HSE06 hybrid DFT run on NaTb(SO4)2·H2O (11-20) (P3121), terminated by 3 O over O2H2, from the bulk band edges (remark: 4f levels left out) finished: electron affinity χ = 1.25 eV